DFT results

Ti₃Cu₈ (space group C2/m, #12)
functional: optPBE-vdW
average DOS within approximately ±0.4 eV of the Fermi level: 0.732 states/eV per atom
degree of spin polarisation around E_F: 3.37 %
largest local spin magnetic moment μ_spin: 0.316 Bohr magnetons